Computed values

At the DFT-HSE06 level, an As dangling bond backed by one each of As, Ga and In, with an S atom added, near the interface of Al₂O₃ on As-terminated In₀.₅Ga₀.₅As(001) (depth 0.9 Å in the In₀.₅Ga₀.₅As, upper As-terminated (001) face against Al₂O₃, interface 1) (remark: one site in one model; the site was built around H, so may be tight; a lower structure may be missing; the passivant also bonds to other atoms; includes a wider rearrangement of the stack; not checked against measurements) shows an energy gain on capture of a free S atom (positive if bound) without change of the charge state +1 of 3.53 eV.
According to DFT-r2SCAN, an O vacancy with added S near the interface of amorphous HfO2 on amorphous SiO2 (1.2 Å into the amorphous HfO2 from interface 1) (remark: one site in one model; the defect moves or rebonds away from this site; includes a wider rearrangement of the stack; an unsure charge correction; not checked against measurements) has an energy gain on capture of a free S atom (positive if bound) without change of the charge state +1 of 4.05 eV.
At the DFT-HSE06 level, a Si dangling bond (backed by two O and one Si) with added S near the interface of SiO2 on Si(110) (a-SiO₂ side of interface 1, d = 1.4 Å) (remark: one site in one model; the site was built around H, so may be tight; a lower structure may be missing; the passivant also bonds to other atoms; not checked against measurements) shows an energy gain on capture of a free S atom (positive if bound) without change of the charge state +1 of 2.96 eV, an energy gain on capture of a free S atom (positive if bound) without change of the charge state 0 of 3.18 eV, an energy gain on capture of a free S atom (positive if bound) without change of the charge state -1 of 4.75 eV, a S binding energy with respect to the isolated atom, Fermi energy at the valence-band edge of Si (positive if binding is favourable) of 2.96 eV, an E_bind (isolated S atom reference, EF = EV + Eg/2 of Si, > 0 if bound) of 3.73 eV and a dissociation energy to release a free S atom with the Fermi level at the CBM of Si (positive if bound) of 4.34 eV.
At the DFT-HSE06 level, a Si dangling bond (backed by three C) with added S near the interface of nitrided SiO2 on the polar faces of 4H-SiC (0.7 Å into 4H-SiC from interface 1, Si face (0001) of 4H-SiC against nitrided SiO₂) (remark: one site in one model; the site was built around H, so may be tight; a lower structure may be missing; its depth differs with its charge; not checked against measurements) shows an energy gain on capture of a free S atom (positive if bound) without change of the charge state 0 of 3.18 eV, an energy gain on capture of a free S atom (positive if bound) without change of the charge state -1 of 4.38 eV, an Eb vs. free S atom (EF = Ev + Eg/2 in 4H-SiC, > 0 if bound) of 3.18 eV and a S binding energy Eb (free-atom reference, positive if bound, EF at the 4H-SiC CBM) of 4.38 eV.
According to DFT-r2SCAN, the S-decorated •Si≡Si_3 center in the near-interface region of a HfO₂/Si(001) stack (0.6 Å deep in Si, interface 1, top HfO₂/Si(001) interface) (remark: one site in one model; the site was built around H, so may be tight; a lower structure may be missing; the passivant also bonds to other atoms; the defect moves or rebonds away from this site; not checked against measurements) has an energy gain on capture of a free S atom (positive if bound) without change of the charge state 0 of 4.16 eV, a S binding energy with respect to the isolated atom, Fermi energy at the valence-band edge of Si (positive if binding is favourable) of 4.16 eV, an E_bind (isolated S atom reference, EF = EV + Eg/2 of Si, > 0 if bound) of 4.16 eV and a dissociation energy to release a free S atom with the Fermi level at the CBM of Si (positive if bound) of 4.02 eV.
According to DFT-HSE06, a Si dangling bond (backed by three Si) with added S near the interface of SiO2 on Si0.75Ge0.25(001) strained to Si (within Si₀.₇₅Ge₀.₂₅, 0.8 Å from interface no. 2) (remark: one site in one model; the site was built around H, so may be tight; a lower structure may be missing; the passivant also bonds to other atoms; the defect moves or rebonds away from this site; a nearby site is lower; not checked against measurements) has an energy gain on capture of a free S atom (positive if bound) without change of the charge state 0 of 3.78 eV, a sulfur binding energy referenced to the isolated atom (Fermi energy at the center of the Si₀.₇₅Ge₀.₂₅ bandgap, positive if favorable) of 3.78 eV and an energy released on binding a free S atom with the Fermi level at the bottom of the Si₀.₇₅Ge₀.₂₅ conduction band of 3.55 eV.